DFT results

crystal	space group	system	functional	remark	result
free-standing (001) slab of monoclinic (P21/c) HfO₂ with 6 cation layers	-	with 3 adsorbed H₂O per face in a 26 Å² surface unit cell	r²SCAN+rVV10	not checked against measurements	relative energy ΔE taking the bulk m-phase (P21/c) and isolated H₂O at 0 K as zero -137.2 meV per cation
Sc(C₂H₅)Cl₂/Al₃Sc(111) with mixed Al/Sc termination	-	-	rev-vdW-DF2	-	C–C bond length in the adsorbate 1.53 Å; longest Sc–Cl bond in the adsorbed species 2.56 Å
t-ZrO₂ (101) slab in vacuum (P42/nmc, 5 cation layers)	-	clean (1×2) slab, indexed to a 3.6 Å × 3.6 Å × 5.2 Å cell	one-shot HSE06 on r²SCAN+rVV10 orbitals and geometries	this method missed its lab check; the k-mesh can miss a band edge	IE from the bulk valence band edge (two-face mean) 8.26 eV
cadmium(II) sulfide	P6₃mc	mercury on a cadmium site at an I2-type (0001) stacking fault, q = 0	r²SCAN	not checked against measurements	segregation energy at the site closest to the fault plane (negative = bound) -0.011 eV; Δγ per 1% of sites (dilute random solution estimate) -0.2 mJ/m²
an interstitial O2 molecule in amorphous In2O3	-	charge -1, as a superoxide ion, with O bonded to In at 2.30 Å, In at 2.30 Å, and O bonded to In at 2.43 Å, In at 2.49 Å	r²SCAN	a learned potential made the glass	interatomic distance in the O–O bond 1.332 Å; ω_max of the defect (harmonic, host fixed) 1129 cm⁻¹; mean q_Bader of that O -0.43 e
diffusion of the Al_i defect along the Σ = 5 (310)[001] symmetric tilt CSL boundary in RhAl of the CsCl structure type	-	-	RPBE	not checked against measurements; may depend on the cell's width	migration energy along [1-30] 2.92 eV; lowest-direction migration energy relative to bulk 0.97 eV; migration barrier in the easiest direction minus the bulk's, plus the segregation energy -5.81 eV
zero-bias junction of FE Hf₀.₅Zr₀.₅O₂(001) (Pca2_1) with Ta-terminated TaC(111) on both sides	-	8 cation layers, ordered alloy, rock-salt TaC strained to match the film, abrupt interfaces, single domain, polarization referenced to cubic fluorite	PBEsol on r²SCAN+rVV10 geometries	not checked against measurements	Ez in the film (+z along the out-of-plane polarization) 3.0 MV/cm
elemental silicon	-	substitutional C dopant next to a H interstitial, spin-polarized, total moment 1 μB at charge state 0 and 0 μB at charge state -1	HISS	this method missed its lab check	transition level ε(0/-) measured from the VBM 1.40 eV; transition level ε(0/-) measured down from the CBM 0.02 eV
amorphous InGaZnO4 (cooled at 270 K/ps)	-	O atom (bonded to 2 In and 2 Zn; to 3 In and 1 Zn without the defect; 3.96 Å from the defect) at an O vacancy holding two H (charge 0; as two H on metals; the missing O was bonded to 2 In and 1 Ga; nearest metals Ga at 1.8 Å, In at 2.3 Å, Zn at 2.8 Å, In at 2.9 Å and Zn at 3.5 Å)	r²SCAN	such values missed their lab check; a learned potential made the glass; includes a lasting rearrangement of the glass	¹⁷O quadrupole coupling constant (C_Q) -3.01 MHz; η (EFG) 0.33
nickel monoaluminide	Pm-3m	Si impurity, rich limits from the elemental reference phases or the onset of spontaneous vacancy formation, neglecting secondary compound phases	r²SCAN	this method missed its lab check; this route is in doubt	activation energy for Ni-vacancy-mediated diffusion at equilibrium under Ni-rich conditions, referenced to the most stable site 6.12 eV; Ni-rich equilibrium activation enthalpy of diffusion via V_Al, with its most stable site as the zero of energy 2.88 eV; Al-rich equilibrium activation enthalpy of diffusion via V_Ni, with its most stable site as the zero of energy 2.95 eV; activation energy for Al-vacancy-mediated diffusion at equilibrium under Al-rich conditions, referenced to the most stable site 3.93 eV
SnO₂:Ta (P42/mnm, 3.12% of Sn sites, [Ta] = 8.6×10²⁰ cm⁻³)	-	regularly spaced neutral dopants, constrained to the pristine r2SCAN cell, no SO coupling	TASK on r²SCAN geometries	the same calculation in HSE06 missed its lab check	computed dopant-induced band-gap change ΔEg between host-derived band edges 0.075 eV
the gas-phase reaction AlH(CH3)2 → Al(CH3) + CH4	-	-	optB88-vdW//PBE0-D3(BJ)	the same calculation in ωB97M-V missed its lab check on main-group barriers	single-step activation enthalpy at 298 K 273.4 kJ mol⁻¹
gaseous MgI2	-	-	PBE0-D3(BJ)	-	total dipole moment 0.00 D; energy of the highest occupied molecular orbital -7.78 eV; computed E_gap (HOMO-LUMO) 5.86 eV; E_ZPE 4.6 kJ mol⁻¹; molar entropy under standard conditions of pressure, 298 K 306 J/(mol K); harmonic wavenumber of the most intense infrared absorption 462 cm⁻¹
AlN(0001), with NH2 on three in four of the top Al atoms and NH3 on the rest, carrying the product of Ru(tmm)(CO)3 → Ru(tmm)(CO)2* + CO	-	reaction Ru(tmm)(CO)2* + H2 → RuH(CO)2(tmm·H)* (and then RuC6H8O2 leaves to the gas), 1.00 nm² cell	ωB97M-V//r²SCAN+rVV10	not checked against measurements; the polar slab has an unscreened field; the precursor's own reaction is doubtful; the saddle may be that of another motion	ΔE‡ (from the adsorbed state) 0.87 eV; apparent activation energy relative to the separated reactants 0.77 eV
a-Ta₂O₅ slab with 4.7 surface OH per nm²	-	MoO2Cl2 adsorbed on a full inhibitor layer of (dimethylamino)trimethylsilane (bound by SiMe3(NMe2) + H* → SiC3H9* + C2H7N; 3.9 per nm²), less one molecule per cell,, surface cell area 1.27 nm², p = 10 Pa	transition-state theory on optB88-vdW//r²SCAN+rVV10	not checked against measurements; one patch of a glass that a learned potential made; the slab has a lower form; with estimated vibrations	lg θeq for molecular adsorption at 400 °C, with no reactions considered -7.3
clean TiN(100) surface	-	reaction [C2H3O2]* + Hf(NMe2)4 → NMe2* + [C2H3O2]Hf(NMe2)3* (Hf(NMe2)4 = tetrakis(dimethylamido)hafnium) at a full inhibitor layer of acetic acid (bound by AcOH → C2H3O2* + ½ H2; 5.6 per nm²), surface cell area 1.78 nm², p = 10 Pa	transition-state theory on r²SCAN+rVV10	not checked against measurements; from a constrained structure, not a true saddle; its electronic state is in doubt; with estimated vibrations	log10(ν / s⁻¹) of the reaction out of the adsorbed state at 250 °C 7.8; log k (base 10, k in s⁻¹) for the surface reaction from the adsorbed state at 250 °C -22.7